Task: estimate the GGA-PBEsol result for Al2 B2 Ca1 O7 [R32] (under 8 GPa).
Answer: lowest optical phonon at the zone centre (negative if imaginary) -86.42 cm⁻¹, mean electronic relative permittivity 2.564, long-wavelength refractive index (mean over directions) 1.601 and birefringence (extraordinary less ordinary index) -0.079

Q: What does r2SCAN+D4 give for Cu1 P1 S3 [P4_2/mnm] (under 2 GPa)?
A: The lowest optical phonon at the zone centre (negative if imaginary) is 45.75 cm⁻¹, the mean electronic relative permittivity is 7.037 and the long-wavelength refractive index (mean over directions) is 2.653.